Simulation summary

r2SCAN + transition-state theory predicts that H_i in amorphous InGaZnO4 generated with a cooling rate of 3 K/ps (N = 168 atoms, sample 8) (remark: a learned potential made the glass; the activation energy is too high, to judge by measurements) has an effective activation energy of defect diffusion, charge state +1, 100 to 400 °C of 1.30 eV and a log10 of the diffusion pre-exponential factor D0 in cm²/s, charge state +1, 100 to 400 °C of -1.6.